Calculated properties

BiSe2S3F (P1) was studied in HISS, where its calculated E_gap equals 0.40 eV.